Fm-3m KCl(100) on R-3m NaInS2(10-14) by r²SCAN+rVV10 with HSE06 band edges -> valence offset (film less substrate) -1.67 eV, conduction offset (film less substrate) 2.12 eV